Computed values

compound & space group & theory & result \\
\hline
orthorhombic InRu6V5 & Immm, No. 71 & r²SCAN & computed bandgap 0.00 eV \\
monoclinic AcCs3Sb2Te6 & C2/m, No. 12 & r²SCAN+rVV10 & mean net atomic charge of Cs from Bader analysis 0.75 e; mean net atomic charge of Ac from Bader analysis 1.90 e; mean net atomic charge of Sb from Bader analysis 0.74 e; mean net atomic charge of Te from Bader analysis -0.94 e \\